First-principles data

Q: What does HSE06 give for a random solid solution of (As0.9Sb0.1)2Te3 (space group R-3m, no. 166)?
A: The energy gap Eg from the VBM to the CB valley at k ≈ (0.13, 0.13, 0) is 0.76 eV, the Eg to the CB edge at Γ is 0.78 eV, the energy gap to the conduction band edge at the zone-boundary point k = (0.5, 0, 0.5) is 0.83 eV, the energy gap to the conduction band edge at the zone-boundary point k = (0, 0.5, 1) is 0.88 eV and the energy gap Eg from the VBM to the CB valley at k ≈ (0.07, 0.07, 0) is 0.91 eV.